Computed values

[AM05] monoclinic Au2GeMg2Si3Sr2 [C2, no. 5]: density of states within about 0.4 eV of the Fermi energy = 0.236 states/eV per atom
[optB86b-vdW] tetragonal MgNScY2 [P4/mmm, no. 123]: density of states within about 0.4 eV of the Fermi energy = 0.727 states/eV per atom